Cd₂O₄Rb₂Sr [C2/m]
functional: r²SCAN
calculated energy gap: 1.76 eV

ordered AgSi₀.₅Sn₀.₅ [P4/mmm], lattice fixed to that of Ag₂GaSn
functional: SCAN+rVV10
density of states within about 0.2 eV of the Fermi energy: 0.333 states/eV per atom

Ag₂CoS₄Sn [I4̄2m], biaxially strained by -1.6% in the (100) plane
functional: HISS
magnetic moment: 0.00 μ_B/atom

F₆LiPtRb [P312]
functional: r2SCAN+SOC
remark: doubtful
conduction-band effective mass: 7.29 m₀